Simulation summary

1. Zr3TiS4Se4 (P3m1), ε_[1-100] = -0.5%, uniaxial: HSE06+D3 volume 23.5 Å³/atom